r2SCAN meta-GGA run on HfZrO4 in Pc, Rh on Hf's site, polar orthorhombic phase, Hf and Zr in alternate (001) planes, charge -3 (remark: such values missed their lab check, which had only other elements) finished: initial-state Zr 3d binding-energy shift from the perfect crystal (one atom 2.7 Å from the defect's centre) = -0.58 eV, initial-state Zr 3d binding-energy shift from the perfect crystal (one atom 2.8 Å from the defect's centre) = -0.55 eV, initial-state Zr 3d binding-energy shift from the perfect crystal (one atom 3.0 Å from the defect's centre) = -0.48 eV, initial-state Zr 3d binding-energy shift from the perfect crystal (one atom 3.4 Å from the defect's centre) = -0.43 eV, initial-state Hf 4f binding-energy shift from the perfect crystal (one atom 3.7 Å from the defect's centre) = -0.65 eV, initial-state Zr 3d binding-energy shift from the perfect crystal (one atom 4.1 Å from the defect's centre) = -0.70 eV